Calculated properties

At the SCAN level, the (110) surface of zinc-blende BP (F-43m) (9.6 Å film) shows a CBM depth below vacuum of 5.1 eV. In experiments on CuInS2 (chalcopyrite, I-42d), the electron affinity is 4.04 eV. At the DFT (PBE) level, the (11-20) face of CuInS2 (copper indium sulfide) (P3m1, No. 156) (thickness t = 3.9 Å) shows a CBM depth below vacuum of 4.1 eV. At the HSE06@PBE level, GaAl2PAs2(11-20) surface (P3m1, No. 156) (thickness t = 7.9 Å) shows a CBM depth below vacuum of 4.0 eV. At the HSE06@PBE level, zinc-blende Si0.5Ge0.5(110) surface (15.7 Å thick hydrogen-passivated film) shows a CBM depth below vacuum of 3.3 eV. According to DFT (LDA), RbLaF4(11-20) surface (R-3m, No. 166) (thickness t = 6.2 Å) has a CBM depth below vacuum of 1.4 eV. According to DFT (LDA), a (001) surface slab of AlTaO4 (aluminum tantalate) (≈10 Å thick, O → Te substitution at the outermost O sites) has a CBM depth below vacuum of 4.6 eV. At the hybrid DFT (HSE06) level, the (001) surface of rutile-type CaBr2 (P42/mnm) (11.0 Å film) shows a CBM depth below vacuum of 1.8 eV. According to HSE06@PBE, the (11-20) surface of Li2BiNbO6 (R-3) (5.3 Å film) has a CBM depth below vacuum of 5.4 eV. At the HSE06@PBE level, a (110) film of HfSnS4 (about 8 Å thick ({100} on the underlying cubic axes), with Te for the outermost S) shows a CBM depth below vacuum of 5.0 eV. According to rVV10, a sheet of Ge2NBr (Pmn21) (2 layers) has a CBM depth below vacuum of 4.6 eV. According to PBE0@PBE, ordered CaCl1.5Br0.5(11-20) surface (P-6m2, No. 187) (thickness t = 9.4 Å) has a CBM depth below vacuum of 1.3 eV. According to PBE+D3, a sheet of Ga2SeS (P3m1) (1 layer) (remark: doubtful) has a CBM depth below vacuum of 4.1 eV.